Simulation summary

| compound | space group | case | method | remark | result |
|---|---|---|---|---|---|
| ZnHg2S3 | Cc | - | DFT-r2SCAN | - | ⟨d<sub>NN</sub>⟩ (Zn site, 4-fold coordination) 2.342 angstrom |
| orthorhombic Co<sub>2</sub>SrGeP | Fmm2 | Fmm2 ordering | MACE-MPA-0 (machine-learned potential) | - | enthalpy of formation -0.63 eV/atom |
| trigonal titanium niobium indium carbide (TiNbInC) | P-3m1 | - | MACE-MPA-0 (machine-learned potential) | - | isotropic shear modulus μ (Hill approximation) 75.95 GPa; Young's modulus (Voigt–Reuss–Hill average) 194.3 GPa; elastic tensor component C<sub>11</sub> 256.4 GPa; elastic tensor component C<sub>12</sub> 99.38 GPa; elastic tensor component C<sub>13</sub> 88.57 GPa; elastic tensor component C<sub>33</sub> 255.9 GPa |
| AlCo2 | Fd-3m | - | DFT-PBEsol | - | volume 11.7 Å³/atom |
| SnAg2BeSe4 | I-42m | - | DFT (LDA) | - | D(E) averaged from about 0.2 eV below to about 0.2 eV above E<sub>F</sub> 0.120 states/eV per atom |
| rhombohedral FeCdC<sub>2</sub>O<sub>6</sub> | R-3 | alternating spin-up and spin-down (10-11) planes | DFT-PBEsol | - | net magnetic moment μ 0.00 μB per atom |
| ZrTi2MoN4 | R3m | - | DFT-PBEsol | doubtful: the average over energy may be far from the value at the Fermi level itself, and can even change the other way | D(E) averaged from about 0.2 eV below to about 0.2 eV above E<sub>F</sub> 0.442 states/eV per atom |
| hexagonal RuN<sub>3</sub>O<sub>3</sub>Cl | P6<sub>3</sub>mc | - | r2SCAN+D3(BJ) | - | harmonic mean of the directional hole effective masses 2.105 mₑ |
| tetragonal Pd<sub>3</sub>IrGe<sub>2</sub>Si<sub>2</sub> | P4mm | - | PET-OMat-S (machine-learned potential) | - | volume 15.1 Å³/atom |
| rhombohedral Zn<sub>4</sub>MgSSe<sub>4</sub> | R3m | - | MACE-MPA-0 (machine-learned potential) | without LO-TO splitting | top zone-centre optical mode 319 cm⁻¹ |
| monoclinic Sn<sub>2</sub>Ir<sub>2</sub>SeS | Pc | biaxially strained by +1.2% in the (010) plane | DFT-PBEsol | - | volume 19.6 Å³/atom |
| trigonal In<sub>5</sub>AlP<sub>5</sub>Bi | P3m1 | - | PBEsol+D3(BJ) | - | theoretical band gap 0.00 eV |
| C9H6FeO8 | P-1 | at 1.5 GPa | r2SCAN+D3(BJ) | - | theoretical smallest direct gap 2.626 eV |
| orthorhombic palladium platinum selenide (PdPtSe<sub>4</sub>) | Pca2<sub>1</sub> | - | DFT-r2SCAN | - | enthalpy of formation -0.24 eV/atom |
| YSc2AlN4 | Cm | - | PET-OMat-S (machine-learned potential) | without LO-TO splitting | top zone-centre optical mode 630 cm⁻¹ |
| orthorhombic Y<sub>2</sub>Ga<sub>3</sub> intermetallic | Cmcm | - | DFT-PBEsol | - | D(E) averaged from about 0.2 eV below to about 0.2 eV above E<sub>F</sub> 0.622 states/eV per atom; isotropic shear modulus μ (Hill approximation) 53.29 GPa; Young's modulus (Voigt–Reuss–Hill average) 129.9 GPa; VRH Poisson's ratio 0.219; longitudinal sound velocity v<sub>l</sub> (polycrystalline) 4.973 km/s; transverse elastic wave velocity in the polycrystal 2.983 km/s |
| orthorhombic Al<sub>6</sub>Sc<sub>2</sub>AsP<sub>3</sub> | Amm2 | - | PET-OMAD-S (machine-learned potential) | doubtful: it relaxed to a cell whose proportions differ from the given one's by over 8% | isotropic shear modulus μ (Hill approximation) 14.12 GPa; Young's modulus (Voigt–Reuss–Hill average) 39.61 GPa; VRH Poisson's ratio 0.403; longitudinal sound velocity v<sub>l</sub> (polycrystalline) 5.015 km/s; transverse elastic wave velocity in the polycrystal 2.023 km/s; elastic Debye temperature θ<sub>D</sub> 266.1 K |
| tetragonal scandium bismuth sulfide (Sc<sub>5</sub>Bi<sub>4</sub>S) | I4/mmm | - | HLE17 | - | D(E) averaged from about 0.2 eV below to about 0.2 eV above E<sub>F</sub> 0.353 states/eV per atom |
| orthorhombic Ti<sub>3</sub>Sn intermetallic | Pmmn | -1% axial strain in the [001] direction | PET-MAD-S 1.6 (machine-learned potential) | - | volume 17.9 Å³/atom |
| tetragonal Mo<sub>3</sub>Cr<sub>5</sub> intermetallic | P4/mmm | - | DFT-PBEsol | - | D(E) averaged from about 0.2 eV below to about 0.2 eV above E<sub>F</sub> 0.701 states/eV per atom |
| cadmium(II) chloride (CdCl<sub>2</sub>) | - | two-dimensional crystal | DFT-HSE06 | - | electron affinity χ 3.74 eV |
| Cr5NiTe8 | P2/m | - | PET-OMat-S (machine-learned potential) | without LO-TO splitting | top zone-centre optical mode 216 cm⁻¹ |
| orthorhombic sodium thallium gold iodide (NaTlAu<sub>2</sub>I<sub>4</sub>) | I222 | - | PET-OMAD-S (machine-learned potential) | doubtful: it relaxed to a cell whose proportions differ from the given one's by over 8%; without LO-TO splitting | top zone-centre optical mode 193 cm⁻¹ |
| Hf3Pt | Pm-3n | on the lattice of Ti3Pt | DFT-HSE06 | - | D(E) averaged from about 0.2 eV below to about 0.2 eV above E<sub>F</sub> 0.582 states/eV per atom |